1. BaCa2Sb2 (barium calcium antimonide) [P-3m1]: PET-MAD-S 1.6 (machine-learned potential) bulk elastic modulus 31 GPa
2. BaSn [Cmcm]: PET-OMAD-S (machine-learned potential) bulk elastic modulus 26 GPa
3. BN [P-6m2]: rev-vdW-DF2 bulk elastic modulus 138 GPa; vs expt.: BN (zinc blende, F-43m): bulk modulus 400 GPa (300 K, adiabatic, derived from elastic constants)
4. NiIn2 [I4/mcm]: GGA-PBEsol bulk elastic modulus 90 GPa